First-principles data

DFT (LDA) predicts that C10H6Ga2F4N4 (space group C2/m, no. 12) (remark: doubtful: it includes the strain energy of another functional's geometry) has a formation energy of -0.41 eV per atom.